Simulation summary

Within r2SCAN meta-GGA, Ga3Ge2 [R-3m] is found to have a mean density of states in a window of roughly ±0.2 eV centred on E$_{F}$ of 0.403 states/eV per atom.
AlGe$_{2}$TaO$_{8}$ [No. 119] was studied in DFT (PBE) (remark: doubtful), where its harmonic average of the effective mass of holes over crystal directions equals 2.114 m_0.
The (110) surface of ordered Ti$_{0.5}$Zr$_{0.5}$N [No. 123] (film 11.0 angstroms in thickness) was studied in r²SCAN+SOC, where its calculated energy gap equals 0.00 eV.
Within optB88-vdW, the neutral Te$_{i}$ defect in GaLaTe$_{3}$ [No. 156] (35-atom simulation cell, with respect to the elemental phases) (remark: doubtful: it includes the strain energy of another functional's geometry) is found to have a formation enthalpy of 1.29 eV.
Within MACE-MPA-0 (machine-learned potential), the (010) surface of ordered Zr$_{0.5}$Hf$_{0.5}$O$_{2}$ [No. 59] (film 5.3 angstroms in thickness) is found to have a surface energy σ of 1.58 J/m².
The P$_{S}$ defect (next to 3 Cd and 1 Hg) in HgCd$_{2}$S$_{2}$Te [No. 156] (1/8 substitution) was studied in HSE06 hybrid DFT, where its calculated largest energy gap near the Fermi level equals 0.518 eV and its calculated gap between the highest occupied and lowest unoccupied levels equals 0.000 eV.
The (001) surface of Al$_{4}$GeO$_{8}$ [No. 12] (film 15.1 angstroms in thickness) was studied in LAK, where its IP equals 6.91 eV.
The neutral Cu$_{i}$ defect in AlGa$_{5}$N$_{6}$ [No. 8] (36-atom simulation cell, with respect to the elemental phases) was studied in MACE-MPA-0 (machine-learned potential), where its formation enthalpy equals 4.35 eV.
Within PET-OMat-S (machine-learned potential), the Pd$_{Cu}$ defect in CuCoSi$_{4}$ [No. 166] (1/4 substitution) is found to have a ΔE$_{sub}$ of -1.15 eV.
Within DFT (PBEsol), BiV$_{3}$Sb [No. 166] (remark: doubtful: the cell and its end members may not have kept one structure) is found to have a V$_{3}$Sb$_{2}$–V$_{3}$Bi$_{2}$ mixing energy (R$\bar{3}$m endmembers as reference) of 21.09 meV per atom.
ordered Na$_{0.5}$Li$_{1.5}$SbNbO$_{6}$ [No. 146] was studied in MACE-MPA-0 (machine-learned potential), where its elastic stiffness coefficient c$_{44}$ equals 96.74 GPa and its maximum phonon frequency at Γ (simulation cell) equals 830.4 cm⁻¹.
Within DFT (PBEsol), the Ga$_{Zn}$ defect in ordered Mg$_{0.5}$Zn$_{0.5}$Se [No. 156] (1/9 substitution) (remark: doubtful) is found to have a total magnetization of the cell of 0.499 Bohr magnetons and a maximum spin magnetic moment on a single atom of 0.125 Bohr magnetons.